Simulation summary

a-SiO2 functionalized with OH at 4.1 groups/nm², W atom (in F3W; bonded to 3 F, and to 3 O of the surface) of the adsorbed product of the step O-H* + (O)2WF4* → (O)3WF3* + HF (earlier: WF6 binds at O-H and loses F as HF, then the grafted group loses F as HF to another O-H), adsorbate coverage of 0.69 per nm² by r2SCAN ΔSCF on r2SCAN+rVV10 geometries (remark: its lab check passed, but had no case like this; one small patch, and a learned potential made the glass; the surface is metastable, as it has a lower form; its calibration, in a metal, may not carry over; the product may have lower forms; less sure, as electrons probably drifted into a level that the hole pulls down; functionals disagree widely; less sure for a transition metal in a compound) => BE(W 4f7/2) relative to E_vac of the surface prior to adsorption (single-line experimental calibration) 43.17 eV
Br-terminated Si(001)-(2×1), neutral As atom on Si's site, surface cell area 2.36 nm² by HSE06-D3(BJ)//r2SCAN+rVV10 (remark: r2SCAN+rVV10 missed its lab check; its electronic state is in doubt) => E_seg, 9th → 1st (outermost) layer (negative if favorable) 0.52 eV, E_seg(9→2), negative = favourable -0.07 eV, segregation energy from layer 9 to layer 3 (between dimer rows), negative if favorable 0.12 eV, third-layer segregation energy under a dimer row, referenced to the ninth layer, negative if favourable -0.12 eV, E_seg(9→4), inter-row site, negative = favourable 0.06 eV, segregation energy to the 4th atomic layer from the 9th, under a dimer row (negative = energetically favored) -0.05 eV
(31-42) twin interface in Zr (hcp) by RPBE (remark: not checked against measurements; may depend on the cell's size; the boundary is a wide layer) => work of separation, W_sep 2.55 J m-2
CF2(a) → CF(a) + F(a) on the W(110) facet by rev-vdW-DF2 (remark: this method missed its lab check; no saddle, as the path falls straight to the products; the top lies below the separated reactants or products) => activation energy along the proposed path, from the adsorbed reactant -0.02 eV
clean Si(100)-p(2×2) surface with asymmetric dimers, C atom (bonded to 2 H, O and C; C-O 1.50 Å, C-C 1.50 Å) of intact adsorbed Si(OEt)4, adsorbate coverage of 0.85 per nm² by HSE06 ΔSCF on r2SCAN+rVV10 geometries (remark: its lab check passed, but had no case like this; at best metastable, as a reacted form is lower; less sure, as electrons probably drifted into a level that the hole pulls down) => BE(C 1s) relative to E_vac of the surface prior to adsorption (single-line experimental calibration) 292.09 eV
aqueous cleavage of the Ge-Ge bond of GeH3-GeH3 (a cluster model of germanium) by HF2⁻, adduct-free direct pathway, 1 M etchant, 3 added explicit waters by PBE0-D3(BJ)/SMD//B3LYP-D4 (remark: this method missed its lab check; in ωB97M-V/SMD it lies below a neighboring minimum, so is no barrier from that side) => G_rel of the 2nd TS (H transfer, 25 °C, reference: reactants at infinite separation) 144.8 kJ mol⁻¹
platinum incorporated at one Al lattice site 2.8 Å beneath the RuAl(100) surface (Al-terminated) by BEEF-vdW on rescaled rev-vdW-DF2 geometries (remark: the same calculation in rev-vdW-DF2 missed its lab check on pure metals) => E_sub (Pt replacing Al, solid Pt and Al as references) 1.72 eV, segregation energy E_seg with respect to the same type of site at a depth of 5.8 Å (negative if this site is favoured) -0.21 eV
gaseous La(SiH3)3, name: tris(silyl)lanthanum by binary-encounter-Bethe (BEB) theory on Hartree-Fock orbitals with an ωB97M-V threshold (remark: not checked against measurements; Hartree-Fock's electronic state may differ from DFT's) => maximum total electron-impact ionization cross section 20.4 Å², E(σ_max) for electron-impact ionization 56 eV
amorphous HfO2, reaction Hf-O + CH3OH → Hf-OCH3 + H-O of one molecule with one Hf-O bond, at one 2.2 Å bond picked as typical, with the attacked Hf bonded to 8 O, and the leaving O to 3 Hf at angles of 103° and 144° to the bond by rev-vdW-DF2 on r2SCAN+rVV10 geometries (remark: barely checked against measurements; a learned potential made the glass; other bonds change too; probably about 0.2 eV too low, to judge by coupled cluster on molecules; the search is unsure in glasses with a metal; includes the molecule's move from another atom, where it may react more easily; the attacked bond doesn't fully break) => ΔE‡ relative to the molecule's lowest minimum beside the bond 1.96 eV
gaseous SiFClBrI⁺, doublet, cation of: bromochlorofluoroiodosilane by ωB97X-D3(BJ) => zero-point vibrational energy 0.199 eV, harmonic frequency of the softest vibrational mode 88 cm-1, harmonic wavenumber of the highest-frequency mode 1003 cm-1
amorphous In-Ga oxide (In:Ga = 1:2), O atom (neighbours Ga at 1.84 Å (which has 5 O), Ga at 1.87 Å (5 O), In at 2.19 Å (6 O); H at 2.29 Å; 2.29 Å from the defect) at interstitial H (charge 0; as H on metal; nearest metals Ga at 2.0 Å, Ga at 2.7 Å, Ga at 2.8 Å, Ga at 3.0 Å and Ga at 3.1 Å) by HSE06 on r2SCAN geometries (remark: a learned potential made the glass; this form is never the stable one in HSE06) => A_iso(¹⁷O) -17.7 MHz, principal ¹⁷O hyperfine coupling constant of smallest magnitude -10.0 MHz, ¹⁷O hyperfine tensor eigenvalue of second-largest magnitude -10.0 MHz, ¹⁷O hyperfine coupling Azz (largest-magnitude principal value) -33.2 MHz
S incorporated on the Si sublattice where Si-terminated CoSi2(111) meets N-terminated WC-type TaN(0001) in a coincidence lattice, solute at the most compressed of the Si sites, 0.86 nm² of interface per solute, matching 7:12 surface unit cells, rotated 10.9°, TaN at -2.2% and -2.2% strain by r²SCAN (remark: not checked against measurements; an idealized interface, with no sites tried inside the TaN; a lower structure may exist; the clean interface may be only metastable; the solute relaxes over 1 Å off that site) => E_seg relative to a substitutional site in bulk CoSi2 (negative if bound) 0.61 eV
gas-phase reaction HfCl3(NHMe) → HfCl3 + NHMe by a collision-limit estimate on CCSD(T)//PBE0-D3(BJ) (remark: not checked against measurements) => log₁₀ of the upper-bound high-pressure-limit rate coefficient in s⁻¹ at 200 °C -28.4, log₁₀ of the upper-bound high-pressure-limit rate coefficient in s⁻¹ at 300 °C -20.2, log₁₀ of the upper-bound high-pressure-limit rate coefficient in s⁻¹ at 400 °C -14.5
a single Pt adatom on monolayer WSe2 by rev-vdW-DF2 (remark: the same calculation in r2SCAN+rVV10 missed its lab check on metal adatoms) => adatom adsorption energy E_ads (gas-phase atom as zero, negative if bound) -2.673 eV
V3Zn2N in P4132, no. 213, DFT-r2SCAN optimised crystal structure by LAK + Boltzmann transport with a constant mean free path (remark: the same calculation in r2SCAN missed its lab check) => Hall carrier concentration nH at 295 K (from the magnitude of the mean RH) 0.277 ×10²² cm⁻³, 295 K Hall mobility per nm of MFP 4.85 cm²/Vs
surface reaction Mo(CH2CHCH2)3(CH2CHCH)_ads → Mo(CH2CHCH2)3_ads + CH2CHCH_ads over Mo(110) by r2SCAN+rVV10//rev-vdW-DF2 (remark: the same calculation in rev-vdW-DF2 missed its lab check; the barrier may be far too high, as the path may not begin at the reactant's lowest pose; only an estimate, as no saddle converged) => activation energy from the adsorbed reactant 1.68 eV
clean m-ZrO2(-111), surface O atom (bonded to O and 3 Zr; 2.5 Å below the adsorbate-free surface's top heavy atom; O-O 1.48 Å, O-Zr 2.21 to 2.28 Å) beside reacted F2 (split into 2 × F (on Zr)), adsorbate coverage of 0.75 per nm² by r2SCAN ΔSCF on r2SCAN+rVV10 geometries (remark: its lab check passed, but had no case like this; other products may be lower) => initial-state part of BE(O 1s) − BE(substrate O 1s) 2.39 eV
an adlayer of CH3 on Si-terminated CoSi2(111), 1.12 nm² cell by rev-vdW-DF2 (remark: the surface itself rearranges; at best metastable in rev-vdW-DF2; a forced packing, past saturation) => Φ at 13.5 adsorbates per nm² 3.37 eV, Bader net charge per adsorbed species (mean) at 13.5/nm² -0.63 e
LaIr5 in P6/mmm, no. 191, DFT-r2SCAN optimised crystal structure by HSE => ballistic conductance per unit area across the (0001) plane 1.10 ×10¹⁵ S/m², ballistic conductance per unit area across the (10-10) plane 0.818 ×10¹⁵ S/m², ballistic conductance per unit area across the (11-20) plane 0.847 ×10¹⁵ S/m², ballistic conductance per unit area across the (10-11) plane 1.05 ×10¹⁵ S/m²
low-density a-InGaZnO4 (ρ = 5.53 g/cm³), O atom (of a hydroxyl; neighbours Ga at 2.09 Å (which has 5 O), In at 2.32 Å (5 O), In at 2.49 Å (6 O); H at 0.982 Å; 0.98 Å from the defect) at interstitial H (charge -1; as a hydroxyl; nearest metals Ga at 2.6 Å, Ga at 2.7 Å, Zn at 2.8 Å, In at 2.9 Å and In at 3.0 Å) by r2SCAN ΔSCF (remark: a learned potential made the glass; metals trap two of the electrons, and in HSE06 such forms are almost never as stable as charge +1; includes a lasting rearrangement of the glass; without the cell's charged background, about 0.2 eV higher per unit of positive charge) => ΔBE(O 1s) relative to the O mean in the defect-free film -0.04 eV
fluorinated wz-ZnO(10-10), 11.9 F nm⁻², reaction Zn* + en(g) → Zn(en)* (en = ethylenediamine) at a top Zn atom (originally bonded to 4 F and 1 O), surface unit cell of 1.34 nm² by ωB97M-V//r2SCAN+rVV10 (remark: not checked against measurements; the surface is metastable, as it has a lower form) => reaction energy ΔE for taking up the ligand -2.10 eV
bixbyite In2O3 in Ia-3, F on O's site next to a vacancy of In, charge -2, on the In site with 6 O at 2.18 Å, atom: In with 5 O at 2.10 to 2.24 Å and 1 F at 2.21 Å, 2.2 Å from the defect by PBEsol ΔSCF on r2SCAN geometries (remark: such values missed their lab check, which had only other elements) => In 3d BE shift referenced to the same crystallographic site in the pristine host -0.51 eV, In 3d core-level shift with respect to the site-averaged pristine bulk value -0.50 eV
Fe2P-type Pt2Ge in P-62m, no. 189, DFT-r2SCAN optimised crystal structure by r2SCAN + Boltzmann transport with a constant relaxation time (remark: this method missed its lab check on Hall coefficients for a constant mean free path; the mean Hall coefficient's sign depends on the scattering that is assumed) => low-field Hall coefficient R0 for H ∥ a at T = 295 K 2.61 ×10⁻¹⁰ m³/C, 295 K low-field ordinary Hall coefficient (B along c, electrons negative, holes positive) -6.02 ×10⁻¹⁰ m³/C, orientationally averaged weak-field ordinary Hall coefficient at 295 K -0.266 ×10⁻¹⁰ m³/C
the reaction CH3CH2CH2* → CH3CH2CH* + H* on Rh(111) by harmonic transition-state theory on rev-vdW-DF2 (remark: this method missed its lab check on barriers) => log10 kf(200 °C) in s⁻¹ 11.2, log10 kf(300 °C) in s⁻¹ 11.6, log10 kf(400 °C) in s⁻¹ 11.8, log10 of the site-normalized backward rate constant in s⁻¹ at unit coverages, 300 °C 7.1
gaseous SiMe2(SiMe3)⁻, singlet, anion of: dimethyl(trimethylsilyl)silicon by ωB97X-D3(BJ) => r(Si-C) (center to ligand) 1.955 angstrom, Si–Si distance 2.342 angstrom, C-Si-C angle (at the central atom) 99 degrees, C-Si-Si angle (at the central atom) 97 degrees
Nb3Ir in Pm-3n, no. 223, DFT-r2SCAN optimised crystal structure by LAK + Boltzmann transport with a constant relaxation time (remark: the same calculation in r2SCAN missed its lab check on Hall coefficients for a constant mean free path; the mean Hall coefficient's sign depends on the scattering that is assumed) => low-field ordinary Hall constant at 295 K (positive if hole-like) 0.319 ×10⁻¹⁰ m³/C
SiO2/4H-SiC (polar faces, model 3), Si atom (bonded to 4 C at 1.88 to 1.89 Å; 6.4 Å into the 4H-SiC from the interface at the C face (000-1) of 4H-SiC) in a stack by HSE06 ΔSCF (remark: atoms' shifts narrowly missed their lab check; one small model of the interface; the frozen core made Si's shifts 12% too large in test molecules) => Si 2p chemical shift from the average binding energy in the bulk-like region of the 4H-SiC 0.00 eV
gas-phase oxidative addition Ir(acac)(CO) + N2H4 → Ir(acac)(NH2)2(CO), acac: acetylacetonate by ωB97X-D3(BJ) => net atomic charge of Ir in the product from Hirshfeld population analysis 0.33 e
single Cu adatom on Cu(110) at +3% biaxial strain by RPBE (remark: not checked against measurements) => Ea for hopping along the fast-diffusion direction 0.232 eV, hopping diffusion barrier along the second easiest direction 1.011 eV, activation barrier for atomic exchange between the adatom and the surface layer 0.337 eV
gallium(III) phosphide (GaP), phosphorus–gallium divacancy (V_P–V_Ga), charge +1, spin 1/2, about Cs symmetry, nucleus: P with 4 Ga at 2.36 to 2.38 Å, 3.84 Å from the atom with the most spin by r2SCAN on HSE06 geometries => net unpaired spin inside the atomic Voronoi polyhedron 0.041 electrons
nickel (Ni) in Fm-3m, no. 225, interstitial oxygen atom at the 1/2⟨110⟩ edge dislocation, slip vector 1/2⟨110⟩ on (111), line sense along ⟨112⟩, one defect per 8.7 Å of dislocation length by RPBE => shortest interatomic distance to O in the bulk crystal 1.92 angstrom, Lowdin charge of O, bulk -0.87 e, Hirshfeld moment on the O atom in the bulk crystal 0.15 μB
iPrOH adsorbed on Ge(100)-(2×1), with one H on each dimer atom, adsorbed as the whole molecule, 0.78 per square nanometre by ωB97M-V//r2SCAN+rVV10 (remark: not checked against measurements) => adsorbate binding energy Eb (more negative = stronger binding) -0.44 eV